Computed values

Task: estimate the HSE06 result for a C atom (bonded to 1 O at 1.44 Å and 3 Si at 1.90 to 1.93 Å; 2.5 Å from the defect's centre; 0.1 Å into the 4H-SiC from the interface) at interstitial H (charge +1; 2.1 Å into the 4H-SiC from the interface) in a stack of SiO2 layer on the 4H-SiC(1-100) surface (remark: one small model of the interface).
Answer: IAO partial charge on C in the ground state -0.57 e